tetragonal bismuth cobaltite in P4mm, #99; r2SCAN+U; volume: 13.2 Å³ per atom
U4ZrN5 in I4/m; r2SCAN; density: 13.15 g/cm³; energy above competing phases: 31 meV/atom; cohesive energy: 6.74 eV/atom
tetragonal MnHfN2 in I4_1/amd, #141; r2SCAN; density: 9.64 g/cm³; energy above competing phases: 7 meV/atom; cohesive energy: 6.12 eV/atom; states at Fermi level: 0.17 per eV per atom
monoclinic YCu3BeS4 in Pc, #7; PBE; density: 4.36 g/cm³; energy above competing phases: 71 meV/atom; cohesive energy: 4.25 eV/atom
orthorhombic Ta4WGe3B in Cmcm, #63; PBE; density: 13.69 g/cm³; energy above competing phases: 77 meV/atom; cohesive energy: 6.80 eV/atom; states at Fermi level: 0.44 per eV per atom
monoclinic KMnO2 in Cm, #8; r2SCAN+U+rVV10; volume: 12.8 Å³ per atom
delta-vanadium(V) oxide in C2/c, #15; r2SCAN; formation energy: -2.38 eV per atom; vs lab value: V2O5 (orthorhombic, Pmmn): formation enthalpy -1551 kJ/mol (298 K)
rhombohedral ZrVF6 in R-3, #148; r2SCAN+rVV10; density: 3.77 g/cm³; energy above competing phases: 25 meV/atom; cohesive energy: 5.70 eV/atom